formula	symmetry	theory	enthalpy of formation [eV per atom]
tetragonal Co4Cu10MnS20Sn5	I-4	r²SCAN	-0.50
Tl2HgNpI6	R3	r2SCAN+rVV10	-0.79
L21 Ag2GdIn	-	r²SCAN	-0.38
monoclinic C7H15NO5	P21	r2SCAN+rVV10	-0.54
monoclinic ordered In0.5GaAl0.5S3	C2/c	r²SCAN	-0.87
In2BiSe	I41/amd	r2SCAN+rVV10	-0.30
tetragonal AgCu2Pd5	I4/mmm	r²SCAN	-0.05
rhombohedral Ga4Pd2RuY	R-3m	r²SCAN	-0.62